{"compound": "bare (10-10) face of beta-Si₃N₄", "system": "surface N atom (bonded to 2 Si, and to Al of the adsorbate; level with the adsorbate-free surface's top heavy atom; one of 2 alike) beside reacted AlMe2Cl (split into CH3Al (on N), CH3 (on Si) and Cl (on Si)), 0.76 nm⁻² coverage", "method": "r2SCAN ΔSCF on r2SCAN+rVV10 geometries", "remark": "its lab check passed, but had no case like this; other products may be lower", "EB(N 1s) (adsorbate-free surface E_vac = 0, calibrated to one experimental line) [eV]": 402.56, "XPS chemical shift of N 1s from the substrate component [eV]": -0.95, "N 1s CLS in the initial-state approximation, relative to the substrate peak [eV]": -1.05, "ΔBE_final(N 1s) vs. substrate peak [eV]": 0.10}
{"compound": "amorphous SiO₂ with 4.1 OH groups/nm²", "system": "N atom (in a molecule with no bond to the surface; bonded to 2 H and C; accepting an H bond from O, donating an H bond to O) of intact adsorbed BuNH2, 0.69 nm⁻² coverage", "method": "HSE06 ΔSCF on r2SCAN+rVV10 geometries", "remark": "its lab check passed, but had no case like this; one small patch, and a learned potential made the glass; the surface is metastable, as it has a lower form", "EB(N 1s) (adsorbate-free surface E_vac = 0, calibrated to one experimental line) [eV]": 405.16}